Calculations on BaAu2P4 (I4/mmm) with rMS-RPBEl yield a DOS within ~0.2 eV of E_F of 0.329 states/eV per atom.
Calculations on PdAu2Zn2 (R-3m) with vdW-DF-cx yield a DOS within ~0.2 eV of E_F of 0.222 states/eV per atom.
With HISS, we obtain for HfZrIn (P4/nmm) a DOS within ~0.2 eV of E_F of 0.633 states/eV per atom.
With TPSS, we obtain for HfZrTi2As2 (I4mm) (at 2.5 gigapascals) a DOS within ~0.2 eV of E_F of 0.497 states/eV per atom.
Calculations on TaPt5 (Cmmm) with DFT-r2SCAN yield a DOS within ~0.2 eV of E_F of 0.692 states/eV per atom.
With DFT-PBEsol, we obtain for Zr4GaGeC2 (P-6m2) (keeping the Zr4GaSnC2 lattice) a DOS within ~0.2 eV of E_F of 0.359 states/eV per atom.
Calculations on RbKO6 (C2/m) with DFT-HSE06 yield a DOS within ~0.2 eV of E_F of 0.867 states/eV per atom.
With DFT (LDA), we obtain for Mn5Fe (P-62m) (+2.25% shear, axes [11-20] and [1-100]) a DOS within ~0.2 eV of E_F of 1.244 states/eV per atom.
Calculations on Sr2Au2NiO2Se2 (I4/mmm) (keeping the Sr2Ag2NiO2Se2 lattice) with AM05 yield a DOS within ~0.2 eV of E_F of 0.594 states/eV per atom, a spin polarization P close to the Fermi level of -44.61 % and a maximum atom-resolved spin moment of 0.311 μ_B.
With GW (G0W0 from PBEsol), we obtain for L10 FePt (P4/mmm) (at 12 gigapascals) a DOS within ~0.2 eV of E_F of 0.646 states/eV per atom and a spin polarization P close to the Fermi level of -46.12 %.
Calculations on LaZnGa3 (I4mm) with DFT-HSE06 yield a DOS within ~0.2 eV of E_F of 0.195 states/eV per atom.
With r2SCAN+SOC, we obtain for Ca4Cu3AuGa2 (Cm) (biaxially strained by +2% in the (001) plane) a DOS within ~0.2 eV of E_F of 0.465 states/eV per atom, an E_strain of 6.174 meV/atom and an average in-plane normal stress (+ tensile, − compressive) of 2.215 GPa.